[r²SCAN+U] Li4Mo5O10 (P-1): maximum local magnetic moment = 1.68 μB, saturation magnetic polarisation Js = 0.00 T
[r²SCAN+rVV10] Ca3Fe2O4Br2 (I4/mmm): maximum local magnetic moment = 3.27 μB, saturation magnetic polarisation Js = 0.00 T, energy of the lowest non-ferromagnetic order relative to the ferromagnetic state = -45 meV per magnetic atom
[GGA-PBE] GdAlO3 (Imma): maximum local magnetic moment = 6.80 μB, saturation magnetic polarisation Js = 0.00 T, energy of the lowest non-ferromagnetic order relative to the ferromagnetic state = -3.4 meV per magnetic atom [lab value: GdAlO3 (Pnma): ordered moment = 6.1 μB (for Gd, below 0.83 of the Néel temperature, neutron diffraction)]
[GGA-PBEsol] CuMnGa4S8 (P1): maximum local magnetic moment = 3.48 μB, saturation magnetic polarisation Js = 0.17 T, absolute spin polarisation at the Fermi level = 100 %, energy of the lowest non-ferromagnetic order relative to the ferromagnetic state = 8 meV per magnetic atom
[r²SCAN+rVV10] Mn5Fe2Se8 (I-4m2) (remark: the magnetic order is undecided): maximum local magnetic moment = 4.22 μB, saturation magnetic polarisation Js = 0.48 T, energy of the lowest non-ferromagnetic order relative to the ferromagnetic state = -281 meV per magnetic atom
[r²SCAN] KFe3O5 (R32): maximum local magnetic moment = 3.81 μB, saturation magnetic polarisation Js = 0.00 T, energy of the lowest non-ferromagnetic order relative to the ferromagnetic state = -380 meV per magnetic atom
[r²SCAN] U2TaC3 (P-3m1): maximum local magnetic moment = 0.97 μB, saturation magnetic polarisation Js = 0.00 T, absolute spin polarisation at the Fermi level = 0.0 %, energy of the lowest non-ferromagnetic order relative to the ferromagnetic state = -28 meV per magnetic atom
[r²SCAN+U] KV8O20 (Pmm2) (remark: the magnetic order is undecided): maximum local magnetic moment = 0.22 μB, saturation magnetic polarisation Js = 0.03 T, absolute spin polarisation at the Fermi level = 89 %, energy of the lowest non-ferromagnetic order relative to the ferromagnetic state = 0.0 meV per magnetic atom
[r²SCAN+U] FeTiSiO5 (Cc): maximum local magnetic moment = 3.52 μB, saturation magnetic polarisation Js = 0.00 T, energy of the lowest non-ferromagnetic order relative to the ferromagnetic state = -8 meV per magnetic atom
[r²SCAN] NaV2O4 (P2/m) (remark: the magnetic order is undecided): maximum local magnetic moment = 1.19 μB, saturation magnetic polarisation Js = 0.43 T, absolute spin polarisation at the Fermi level = 100 %, energy of the lowest non-ferromagnetic order relative to the ferromagnetic state = 0.0 meV per magnetic atom
[r²SCAN] Li3Ni4O7 (R3): maximum local magnetic moment = 1.49 μB, saturation magnetic polarisation Js = 0.10 T, energy of the lowest non-ferromagnetic order relative to the ferromagnetic state = -50 meV per magnetic atom
[r²SCAN+rVV10] VTcI6 (Pmn21): maximum local magnetic moment = 2.25 μB, saturation magnetic polarisation Js = 0.00 T, energy of the lowest non-ferromagnetic order relative to the ferromagnetic state = -98 meV per magnetic atom